DFT results

Zr2TiC2 [C2/m], interstitial F
functional: r2SCAN
binding energy of a single interstitial F atom: 4.57 eV
volume occupied by a single inserted F atom: 3.1 Å³
ΔM_tot of the cell on adding one F atom: 0.00 Bohr magnetons

Sr7Nb6O21 [R-3], interstitial F atom
functional: r2SCAN
binding energy of a single interstitial F atom: 3.14 eV
volume occupied by a single inserted F atom: -1.2 Å³
ΔM_tot of the cell on adding one F atom: 0.00 Bohr magnetons

LuBiO2 [R-3m], interstitial F atom
functional: r2SCAN
binding energy of a single interstitial F atom: 2.79 eV
volume occupied by a single inserted F atom: 5.9 Å³
ΔM_tot of the cell on adding one F atom: 0.00 Bohr magnetons

Fe4AlSi3 [P4/mmm], interstitial F
functional: r2SCAN
binding energy of a single interstitial F atom: -2.23 eV
volume occupied by a single inserted F atom: 14.0 Å³
ΔM_tot of the cell on adding one F atom: 0.00 Bohr magnetons

ScTi2N [Cmmm], interstitial F atom
functional: r2SCAN
binding energy of a single interstitial F atom: 4.40 eV
volume occupied by a single inserted F atom: 4.5 Å³
ΔM_tot of the cell on adding one F atom: 0.00 Bohr magnetons

MoZn7 [Fm-3m], interstitial F atom
functional: revTPSS
remark: with one Zn atom pushed out of its site
binding energy of a single interstitial F atom: 1.14 eV
volume occupied by a single inserted F atom: 14.2 Å³

Pt3Sn2Sb4 [Pm], interstitial F atom
functional: r2SCAN
remark: with the framework broken
binding energy of a single interstitial F atom: 2.51 eV

YHf3N4 [P6_3/mmc], interstitial F atom
functional: PBEsol
binding energy of a single interstitial F atom: 1.73 eV
volume occupied by a single inserted F atom: 10.2 Å³
ΔM_tot of the cell on adding one F atom: 0.00 Bohr magnetons

YZr3N4 [Pm-3m], interstitial F
functional: r2SCAN
binding energy of a single interstitial F atom: 1.10 eV
volume occupied by a single inserted F atom: 12.9 Å³
ΔM_tot of the cell on adding one F atom: 0.00 Bohr magnetons

Pd5B [P2_1/c], interstitial F atom
functional: r2SCAN
binding energy of a single interstitial F atom: -0.10 eV
volume occupied by a single inserted F atom: 14.3 Å³
ΔM_tot of the cell on adding one F atom: 0.00 Bohr magnetons

Nb10C7 [C2/m], interstitial F atom
functional: LDA
binding energy of a single interstitial F atom: 2.51 eV
volume occupied by a single inserted F atom: 4.0 Å³
ΔM_tot of the cell on adding one F atom: 0.00 Bohr magnetons

In4As3P [P-43m], interstitial F
functional: r2SCAN
remark: may include the filling of a band
binding energy of a single interstitial F atom: 2.36 eV

Y5ZrN6 [C2/m], interstitial F atom
functional: r2SCAN
binding energy of a single interstitial F atom: 2.71 eV
volume occupied by a single inserted F atom: 12.3 Å³
ΔM_tot of the cell on adding one F atom: 0.00 Bohr magnetons

ScZr3N4 [Pm-3m], interstitial F atom
functional: PBEsol
binding energy of a single interstitial F atom: -0.03 eV
volume occupied by a single inserted F atom: 11.0 Å³
ΔM_tot of the cell on adding one F atom: 0.00 Bohr magnetons

Ca2SnO4 [Pbam], interstitial F atom
functional: r2SCAN
remark: may include the filling of a band
binding energy of a single interstitial F atom: 1.22 eV

rocksalt CrN [Fm-3m], interstitial F atom
functional: r2SCAN
remark: with the framework broken
binding energy of a single interstitial F atom: -3.26 eV